DFT results

## amorphous InGaZnO4 with a low mass density of 5.24 g cm⁻³, Zn atom (bonded to 4 O at 1.91 to 2.03 Å), defect-free quenched configuration #2
r2SCAN meta-GGA results
remark: such values missed their lab check; a learned potential made the glass
⁶⁷Zn quadrupole coupling C_Q (eQV_zz/h): 19.9 MHz
electric-field-gradient (EFG) asymmetry η: 0.09